Computed values

Crystal & Theory & Remark & Em^[3-50] (Al interstitial/interstitialcy) [eV] \\
\hline
Al diffusion along the Σ17 (530)[001] symmetric tilt grain boundary in bcc Mo & RPBE & the same calculation in r2SCAN missed its lab check; may depend on the cell's width & 1.66 \\